Simulation summary

Task: estimate the r²SCAN result for the Cd atom at the [1-100]-axis symmetric tilt grain boundary on the (11-21) plane of hcp Ti (solute coverage of one atom per 0.74 nm²) (remark: not checked against measurements; the host has moments that may be an artifact).
Answer: surface binding energy of the solute relative to a substitutional site in bulk Ti, negative for binding, at the most stable site on either fracture surface -1.17 eV